First-principles data

According to r2SCAN meta-GGA, CdGeAsP (I212121) (at 300 K) has a frequency at which the normalised accumulated lattice thermal conductivity for 100 nm crystallites reaches 50% of 50 cm^-1 and a frequency at which the normalised accumulated lattice thermal conductivity for 100 nm crystallites reaches 90% of 127 cm^-1.